{"formula": "4H-SiC", "sg": "P63mc", "case": "B on C's site, 4H polytype, charge +1, C3v symmetry, atom: the defect's B, with 4 Si as neighbours", "xc": "r²SCAN", "remark": "may depend on the cell's size and k-points", "ω_E (stiffest axis, all other atoms clamped) [cm^-1]": 759, "Einstein wavenumber along the intermediate principal axis (all other atoms fixed) [cm^-1]": 615, "Einstein wavenumber along the softest principal axis (all other atoms fixed) [cm^-1]": 585}